[r2SCAN+rVV10] NaAu3HfTe4 in P-43m: energy of formation = -0.45 eV per atom
[r2SCAN+rVV10] Ti₇Te₁₂ in P1̄: energy of formation = -0.83 eV per atom
[DFT-r2SCAN] K₃InNp₂O₉ in P3̄m1: energy of formation = -2.62 eV per atom
[r2SCAN+U] Tl2VF6 in Immm: energy of formation = -2.62 eV per atom